First-principles data

Formula  System  Method  Remark  Shortest Ti–Si bond [Å]  max. Ti-Si bond distance [Å]  Distance from surface Ti to the bonded O atom of the adsorbate [Å]
bare TiSi₂ (001) substrate (C54 phase)  surface Ti atom (bonded to 8 Si, and to O of the adsorbate; 0.1 Å above the adsorbate-free surface's top heavy atom) beside reacted SiMe3(OMe) (split into C3H9Si (on Si and Ti) and CH3O (on Ti)), surface coverage 0.64 nm⁻²  r2SCAN+rVV10  the thin slab distorts; the surface is metastable, as it has a lower form; other products may be lower  2.64  2.96  1.81